compound  space group  case  observed  method  remark  result
Bi2CuFe3Sb2Te4  Pm  superlattice with a 1 + 1 repeat  -  hybrid DFT (HSE06)  not the ground state  calculated band gap 0.0 eV
MgLaCu2  P63/mmc  -  a = 4.67, c = 8.873 Å (ZrPt2Al type)  DFT (PBEsol)  -  lattice constant a 4.571 Å; lattice constant c 8.825 Å; density 6.038 g/cm³; mean distance to the nearest neighbour 2.762 Å; mean distance from La to its 14 nearest neighbours 3.194 Å
Pd3Ni3V2  Pmmm  superlattice with a 1 + 1 repeat  -  DFT (r2SCAN)  -  calculated band gap 0.0 eV
ordered Hf0.5Ti0.5Ag  P21/m  superlattice with a 4 + 4 repeat  -  MACE-MPA-0 (machine-learned potential)  -  formation energy -0.1 eV per atom
Ni6CuAu  P2/c  2 + 2 superlattice  -  EAM (force field)  -  bulk modulus 157 GPa
MoS2 (molybdenum disulfide)  R-3m  -  -  rev-vdW-DF2  -  calculated band gap 0.0 eV
Ga4TeSeS2  P3m1  1 + 1 superlattice  -  HSE06+D3  doubtful: the cell isn't fully relaxed  volume 25 Å³ per atom
LiCaCl3  R3c  -  -  DFT (r2SCAN)  -  formation energy -2.4 eV per atom